Calculated properties

At the LAK on r2SCAN geometries level, an O atom (bonded to 3 Ga; 2.97 Å from the defect) at an O vacancy (charge +2; the missing O was bonded to 2 Ga and 1 Zn; nearest metals Ga at 1.8 Å, Zn at 2.3 Å, Ga at 2.4 Å, Ga at 3.1 Å and Ga at 3.1 Å) in amorphous Ga-Zn mixed oxide with a molar Ga-to-Zn ratio of 2:1 (remark: such values missed their lab check; a learned potential made the glass) shows a ¹⁷O QCC (C_Q) of 5.29 MHz. At the r2SCAN-D4//ωB97X-D3(BJ) level, the encounter complex in the gas-phase protolytic reaction of YCl3 with HCOOH yielding Y(HCOO)Cl2 and HCl (singlet) (remark: not checked against measurements) shows a H(298 K) − ΣH(free reactants, 298 K) of -152.7 kJ/mol. According to RPBE//rev-vdW-DF2, Mo(CH2CHCH2)4 adsorbed on the Mo(110) surface precovered with 9.1 × 10^14 NH/cm² (1.75 nm² cell) (remark: the same calculation in rev-vdW-DF2 missed its lab check on clean surfaces; the layer rearranges into a higher form than its reference, and a lower one may exist; the layer has a lower arrangement that the search missed) has a surface binding energy of the adsorbate, E_b (negative if bound) of 1.26 eV and a change in adsorption energy relative to the clean surface (positive = weaker binding) of 1.52 eV. At the hybrid DFT (HSE06) level, missing oxygen atom in amorphous In-Si oxide with an In-to-Si atomic ratio of 14:1 (mean over 5 sites with 3 In around the O site) (remark: a learned potential made the glass; not checked against measurements; the RPA puts such levels lower in energy; leaves out sites that trap nothing; some of its traps are shallow in r2SCAN, and may ionise in a larger cell) shows a charge-state transition level (2+/0) under the CBM of -0.43 eV. At the ωB97M-V/SMD//B3LYP-D4 level, the third transition state in the aqueous cleavage of the Si-N bond of Si(NHSiH3)(NH2)2-NH2 (a cluster model of silicon nitride) by two HF (3 further explicit waters, etchant at 1 mol/L, its parts already together, associative path; at this point: Si-O forms and H transfer) shows a Wiberg bond index of the Si–N bond to the leaving group of 0.75, a charge of the central Si in Knizia's intrinsic atomic orbital scheme of 1.78 e, a leaving-nitrogen IAO charge of -0.99 e and a Wiberg bond index of the forming Si–O bond of 0.12. According to rev-vdW-DF2, the reaction SiHCl3* → SiHCl2* + Cl* on Rh(100) (remark: not checked against measurements) has a ΔE of reaction with adsorbates at infinite separation of -2.07 eV. According to RPBE on r2SCAN+rVV10 geometries, a shorted capacitor of wurtzite Al0.67Sc0.33N (0001) between Mo(110) electrodes (8 cation planes thick, ordered alloy with zigzag chains of the rarer cation, at +1% biaxial strain, bcc Mo strained to fit the film, abrupt single-domain model) (remark: not checked against measurements) has an out-of-plane internal field E_int in the film (positive if parallel to the polarization) of 1.8 MV/cm. At the ωB97M-V on a saddle from the learned potential OrbMol-v2 level, the bimolecular gas-phase insertion step SiCl2 + VCl4 → V(SiCl3)Cl3 (remark: not checked against measurements; DFT didn't confirm this saddle) shows an electronic energy of the doublet transition state relative to the separated reactants of -9.4 kJ/mol. At the rev-vdW-DF2 level, the reaction CH3F* → CH3* + F* on Al/Cu-terminated θ-CuAl2(101) shows a C-F separation at the saddle point for the dissociating bond of 1.87 Å, a ν_imag of the transition state (magnitude, slab frozen) of 508 cm-1, a Bader charge on the adsorbate in the transition state (net) of -0.46 e and a zero-point energy contribution to the forward activation barrier of -0.10 eV. At the r2SCAN+rVV10 level, the band of the symmetric N-H stretch of weakly hydrogen-bonded NH2 bonded to Hf and Si (one mode per cell) at the reacting site before the step N-HfCl3* + N2H4 → N-HfCl2(NHNH2)* + HCl (earlier: HfCl4 binds at N-H and loses Cl as HCl) on β-Si3N4(0001) with surface densities of 6.0 nm⁻² for NH2 and 6.0 nm⁻² for NH (1.5 nm² cell) shows a mean bond distance of the stretching bonds of 1.014 Å, a longitudinal interatomic force constant (Cartesian IFC) of the bond of 40.5 eV/Å² and a hydrogen-bond length from H to Cl or N of 2.35 Å. According to dielectric-dependent r2SCAN hybrid on r2SCAN geometries, Ni replacing Si at a full screw dislocation in Si (space group #227) (Burgers vector 1/2⟨110⟩, line along ⟨110⟩, core structure: glide set, reconstructed with a double period, one defect per 15.4 Å of line) (remark: the same calculation in r2SCAN missed its lab check) has a binding energy to the dislocation (positive = attractive) for a mid-gap Fermi level, charge state 0 at the core and -1 in the bulk of 1.55 eV. According to rev-vdW-DF2, the band of the C-C stretch of CH bonded to two C and Ru (mixed with the bend of CH bonded to two C and Ru; the higher in wavenumber of 2 such; 2 modes per cell) at the reacting site before the step O-Ru(C5H5)* + H2O + H2O → O-Ru(OH)* + CpH + H2O (earlier: RuCp2 binds at O-H and loses Cp as CpH) on Q³ α-cristobalite SiO2(101) surface (4.9 SiOH nm⁻²) (1.6 nm² cell) (remark: such values missed their lab check in r2SCAN+rVV10) has an ω_harm (intensity-weighted mean) of 1341 cm-1. According to RPBE//rev-vdW-DF2, the reaction CH3CH2CH2CH* → CH3CH2CH2C* + H* on Si/Ti-terminated C54-TiSi2(131) (axes a < b < c) (remark: not checked against measurements) has a ΔE of reaction with adsorbates at infinite separation of 0.42 eV. At the hybrid DFT (HSE06) level, a Si vacancy with added 3 H near the interface of Si3N4 on Si(001) (1.2 Å into the Si from interface 1) (remark: one site in one model; includes a wider rearrangement of the stack; the carrier is trapped on other atoms nearby; not checked against measurements) shows an E_bind(3 H) referenced to free atoms, positive for binding, q = -1 for both initial and final states of 8.00 eV, a binding energy relative to 3 free H atoms (positive if bound), Fermi level at mid-gap of Si of 8.24 eV and an energy to remove 3 H atoms to the free-atom limit, Fermi level at the bottom of the Si conduction band of 7.89 eV. According to ωB97M-V//ωB97X-D3(BJ), the protonolysis reaction W(CH3O)Cl4(g) + CH3OH(g) → W(CH3O)2Cl3(g) + HCl(g) (remark: this method missed its lab check on activation energies; strong spin-orbit coupling is left out) has a H(TS) − H(separated reactants) at 298 K on the doublet (S = 1/2) surface of -23.2 kJ/mol. At the hybrid DFT (HSE06) level, Sn_Ga–N_O in monoclinic Ga2O3 (charge +1, spin 1/2, on the Ga site with 6 O at a mean 2.00 Å and the O site with 3 Ga at a mean 1.87 Å, about Cs symmetry, nucleus: Ga with 3 O at 1.82 to 1.85 Å and 1 N at 1.89 Å, 1.89 Å from the atom with the most spin, mean of 2 alike) (remark: the isotropic part lacks core polarization) shows a ⁶⁹Ga isotropic hyperfine coupling of -106 MHz and a ⁶⁹Ga anisotropic hyperfine parameter b (A∥ = a + 2b) of 2.33 MHz. According to hybrid DFT (HSE06), Vac_N–Be_B in c-BN (charge +1, spin 1/2, about C3v symmetry, nucleus: B with 3 N at 1.49 Å, with the most spin, mean of 3 alike) (remark: in a test radical the isotropic part was over 25% off the all-electron value) has a smallest-magnitude ¹¹B A-tensor principal component of 3.61 MHz, an intermediate-magnitude principal value of the ¹¹B hyperfine tensor of 3.73 MHz, a largest-magnitude principal value of the ¹¹B hyperfine tensor of 36.8 MHz and a core polarisation term of the ¹¹B isotropic HFCC of -13.4 MHz. At the HSE06 on r2SCAN geometries level, an O atom (bonded to 1 In and 3 Zn; 3.23 Å from the defect) at an O vacancy with one H 6.8 Å away (charge +1; as H on metal; the missing O was bonded to 2 In, 1 Ga and 1 Zn; the metals nearest to the vacant site are Zn at 1.9 Å, In at 1.9 Å, Ga at 2.3 Å, In at 2.5 Å and In at 3.4 Å) in amorphous mixed oxide of indium, gallium and zinc in the atomic proportions 3:2:1 (remark: such values missed their lab check; a learned potential made the glass; includes a lasting rearrangement of the glass) shows a ¹⁷O QCC (C_Q) of -2.88 MHz. According to ωB97M-V//ωB97X-D3(BJ), the gas-phase protolysis PtCl2(CO)2 + CH3CH2OH → Pt(CH3CH2O)Cl(CO)2 + HCl has an Eckart tunneling correction factor for the highest transition state at 100 °C of 1, an Eckart tunneling correction factor for the highest transition state at 200 °C of 1, an Eckart tunneling correction factor for the highest transition state at 300 °C of 1 and an Eckart tunneling correction factor for the highest transition state at 400 °C of 1. At the r2SCAN+rVV10 on r2SCAN geometries level, antimony interstitial in amorphous La2O3 (charge 0, mean over cells' lowest sites) (remark: not checked against measurements; a learned potential made the glass; the glass settled further in some cells) shows a solution energy relative to bulk Sb of 0.42 eV and an incorporation energy relative to an isolated Sb atom of -2.37 eV. At the ωB97M-V/C-PCM//B3LYP-D4 level, the aqueous cleavage of the Ge-Ge bond of GeH2(GeH3)-GeH3 (a cluster model of germanium) by F⁻ (6 further explicit waters, etchant at 1 mol/L, direct path with no adduct) (remark: this method missed its lab check) shows a ΔG of the reactant complex vs. separated reactants (25 °C) of 42.8 kJ/mol, a Gibbs energy of the first intermediate relative to the separated reactants, with the bond broken and a new group on the center, 25 °C of 137.7 kJ/mol, a G_rel of intermediate 2 after bond scission and attachment of a new group to the center (25 °C, reference: separated reactants) of 127.9 kJ/mol, a relative Gibbs energy of the third transition state (hydrogen transfer, 25 °C, separated reactants = 0) of 143.6 kJ/mol and a product-complex free energy at 25 °C, referenced to the free reactants of 61.1 kJ/mol. At the PBEsol ΔSCF on r2SCAN+rVV10 geometries level, a Mo atom (in Cl3MoO; bonded to O and 3 Cl, and to O of the surface) of reacted MoOCl4 (split into Cl3MoO (on Ir and O) and Cl (on Ir)) on (2×2) phase of fcc-site O on Ir(111) at 1/4 ML coverage (coverage 0.98 per nm²) (remark: its lab check passed, but had no case like this; its calibration, in a metal, may not carry over; other products may be lower; less sure for a transition metal in a compound) shows a BE(Mo 3d5/2) relative to the Fermi edge with single-line experimental calibration of 229.77 eV. At the optB88-vdW//rev-vdW-DF2 level, the surface reaction CHCHCHCHC_ads → CCHCHCHC_ads + H_ads on RuAl(110), Al/Ru termination (remark: not checked against measurements) shows a ΔE of reaction with adsorbates at infinite separation of -0.60 eV. At the HSE06 on r2SCAN+rVV10 geometries level, vacancy-compensated Ga-doped ZrO2 in the antipolar Pbca structure, 12.5% Ga on cation sites, 3.12% V_O on O sites (clamped to the polar phase's (111) plane at 0% biaxial strain, in its own lowest orientation, one quasi-random Zr28Ga4O62 cell) (remark: not checked against measurements) shows a calculated E_g (counting any defect levels) of 5.25 eV.